Computed values

Formula, Symmetry, Functional, Result
V2MoAl, P42/mmc, r²SCAN, formation energy from the elements -0.20 eV atom⁻¹
Ti4WIr, P-3m1, r²SCAN, elastic stiffness constant C11 271 GPa; elastic stiffness constant C12 146 GPa; elastic stiffness constant C13 141 GPa; elastic stiffness constant C33 229 GPa; elastic stiffness constant C44 77.6 GPa; elastic stiffness constant C14 -2.6 GPa